Computed values

compound & case & method & remark & result \\
\hline
loss of one Cl atom from adsorbed RuCl2(CO)3 to the Ru(0001) surface, leaving RuCl(CO)3* and Cl*, at an aluminum precoverage of 13.8 atoms per nm² & lateral cell area: 1.02 nm² & harmonic transition-state theory on r²SCAN+rVV10//rev-vdW-DF2 & the same calculation in rev-vdW-DF2 missed its lab check on clean surfaces' barriers; an adsorbed state may be short-lived; it may split as it lands; may be too fast, as any rise to the separated fragments isn't counted & log10 of the forward rate constant in s⁻¹ at 200 °C 11.8; log10 of the forward rate constant in s⁻¹ at 300 °C 12.0; log10 of the forward rate constant in s⁻¹ at 400 °C 12.1 \\
elementary step CH2CO* + * → CH2* + CO* on Ir(100) & - & harmonic transition-state theory on rev-vdW-DF2 & this method missed its lab check on barriers & log10 of the forward rate constant in s⁻¹ at 200 °C 8.6; log10 of the forward rate constant in s⁻¹ at 300 °C 9.6; log10 of the forward rate constant in s⁻¹ at 400 °C 10.4; log₁₀(k_−1/s⁻¹), reverse step, per site with θ = 1 for each reacting adsorbate, T = 300 °C 2.0; reactive sticking coefficient at 300 °C (log10) 0.0 \\
elementary step BH2N(C(CH3)(NCH3))(CH3)* → BHN(C(CH3)(NCH3))(CH3)* + H* on the (111) surface of rhodium & - & harmonic transition-state theory on optB88-vdW//rev-vdW-DF2 & the same calculation in rev-vdW-DF2 missed its lab check on barriers; a lower, chelated state may have been missed & log10 of the forward rate constant in s⁻¹ at 200 °C 13.0; log10 of the forward rate constant in s⁻¹ at 300 °C 13.1; log10 of the forward rate constant in s⁻¹ at 400 °C 13.1 \\